- water molecule taken up intact or as two OH groups by amorphous InGaZnO4 formed by cooling at 3 kelvin per picosecond, Fermi level at the conduction band minimum, against water vapour: hybrid DFT (HSE06) (remark: a learned potential made the glass; not checked against measurements, and a related check on crystals missed; without dispersion) standard deviation over sites beside voids of the formation energy (charge 0, as two hydroxyls) 0.29 eV, standard deviation over sites beside voids of the formation energy (charge 0, as a whole molecule) 0.19 eV